Simulation summary

The neutral v_Ge defect in ordered RuGe0.5Sn0.5 (P4/mmm, tetragonal) (32-atom cell, chemical potentials of the pure elements) was studied in SevenNet-l3i5 (machine-learned potential) (remark: doubtful: it relaxed to a cell whose proportions differ from the given one's by over 8%), where its E_f equals 1.5 eV. The (1 1 0) surface plane of NbW2Mo4 (Fmmm, orthorhombic) (thickness t = 5.1 Å) was studied in DFT-r2SCAN, where its surface energy σ equals 3.2 J m-2. Within DFT-r2SCAN, the neutral Ga_Cu defect in InCuGa2O4 (C2/m, monoclinic) (32-atom cell, chemical potentials of the pure elements) is found to have an E_f of -0.7 eV. Within rVV10, ordered Mo0.75W0.25SeS (Cm, monoclinic) is found to have a mixing energy relative to Mo3WS8 and Mo3WSe8 in the Imm2 structure of -0.226 meV atom⁻¹. Within DFT-PBEsol, In4N2AsSb (Pmm2, orthorhombic) is found to have a N(E) within ~0.4 eV of EF of 0.271 states/eV per atom. PbSnSSe (R3m, rhombohedral) was studied in DFT-PBEsol, where its elastic constant C44 equals 50.84 GPa, its Poisson's ratio (Voigt–Reuss–Hill average) equals 0.264, its aggregate compressional wave velocity VP equals 3.791 km/s, its shear sound speed (polycrystalline) equals 2.147 km/s and its ΘD (elastic) equals 239.9 K. Within DFT-PBEsol, the (11-20) surface plane of indium metal (P63/m, hexagonal) (thickness t = 8.8 Å) is found to have an electron work function of 3.9 eV. In the lab, In (tetragonal, In type, I4/mmm) shows a work function of 4.08 eV. The (1 1 0) surface plane of Cs2AgIrCl6 (Fm-3m, cubic) (thickness t = 14.2 Å) was studied in sX-LDA, where its IP equals 6.8 eV. Within DFT-PBEsol, Y2C3N6 (C2/m, monoclinic) is found to have a ΔHf of -0.9 eV atom⁻¹. Within DFT-PBEsol, the Cd_In defect (site 2 of 3) in Ni6AuIn4Bi (P-6m2, hexagonal) (1-in-12 replacement) is found to have a N(E) within ~0.4 eV of EF of 0.588 states/eV per atom. The (1 0 0) surface plane of ScZr2Ni2 (P4/mbm, tetragonal) (thickness t = 10.9 Å) was studied in HSE12s, where its electron work function equals 3.8 eV. The Ni_Co defect (next to 12 Co) in IrCo7 (Fm-3m, cubic) (1-in-28 replacement) was studied in PBEsol+DMFT, where its largest screened d-shell local moment in the paramagnetic phase equals 0.859 μB and its maximum equal-time d-shell moment equals 1.663 μB.